DFT results

Crystal	Symmetry	Case	Method	Remark	Result
ordered Mg₀.₅Cd₀.₅Te	P3m1	-	PBEsol	-	m_h* (harmonic average over directions) 0.296 m_e
Cd2Hg2S3Se	P3m1	+2% biaxial strain in the (10-10) plane	PBE	-	strain energy 4.595 meV atom⁻¹; average of the two in-plane principal stresses (tension taken as positive) 1.374 GPa
rutile SnO₂	P4₂/mnm	uniaxial [001] strain of -1%	SevenNet-l3i5+D3(BJ) (machine-learned potential)	-	strain energy 1.077 meV atom⁻¹; uniaxial stress (tension positive) -2.794 GPa
Li₂Pd	P6/mmm	-	r²SCAN	-	heat of formation -0.34 eV/atom
Pb₂Si₃	C2/m	-	PBEsol	-	near-Fermi-level density of states (DOS, window half-width ≈ 0.2 eV) 0.096 states/eV per atom
LaPdSn	F-43m	-	PBEsol	-	heat of formation -0.81 eV/atom
ordered W₀.₅Mo₀.₅S₀.₅Te₁.₅	Pmc2₁	-	HSE06@PBE	doubtful: the step to a band edge, which was taken from another method's bands, may not hold here	computed minimum direct band gap 1.268 eV
RbC₈	P6/mmm	biaxially strained by -2% in the (0001) plane	r2SCAN+D4	-	near-Fermi-level density of states (DOS, window half-width ≈ 0.2 eV) 0.219 states/eV per atom